Computed values

CuAl₂ (copper dialuminide) (No. 140), random distribution of interstitial hydrogen, 2.9 for every 100 atomic sites of the perfect crystal
functional: PBEsol
minimum interatomic distance r_min for H-H pairs: 2.12 Å
closest H···Cu contact: 3.16 Å
closest H···Al contact: 1.65 Å
minimum interatomic distance r_min for Cu-Cu pairs: 2.40 Å
closest Cu···Al contact: 2.48 Å
minimum interatomic distance r_min for Al-Al pairs: 2.69 Å

Co (cobalt) (No. 194), random distribution of interstitial hydrogen, 3.1 per 100 host sites, ferromagnetic initial configuration
functional: PBEsol
minimum interatomic distance r_min for H-H pairs: 4.27 Å
closest H···Co contact: 1.76 Å
minimum interatomic distance r_min for Co-Co pairs: 2.37 Å

TiSi₂ (titanium disilicide) (No. 70), random distribution of interstitial hydrogen, 2.9 for every 100 atomic sites of the perfect crystal
functional: PBEsol
minimum interatomic distance r_min for H-H pairs: 3.12 Å
closest H···Ti contact: 1.82 Å
closest H···Si contact: 1.75 Å
minimum interatomic distance r_min for Ti-Ti pairs: 3.15 Å
closest Ti···Si contact: 2.47 Å
minimum interatomic distance r_min for Si-Si pairs: 2.46 Å

HfN (hafnium mononitride) (No. 225), randomly distributed substitutional H on N sites, concentration 12% on the nitrogen sublattice, 5.8 per 100 sites overall
functional: PBEsol
minimum interatomic distance r_min for H-H pairs: 3.15 Å
closest H···N contact: 3.12 Å
closest H···Hf contact: 2.17 Å
minimum interatomic distance r_min for N-N pairs: 3.11 Å
closest N···Hf contact: 2.18 Å
minimum interatomic distance r_min for Hf-Hf pairs: 3.08 Å